Calculated properties

| Formula | Space group | Theory | Volume [A^3/atom] |
|---|---|---|---|
| CuIn2Si2N5 | Cmc21, orthorhombic | DFT-r2SCAN | 12.4 |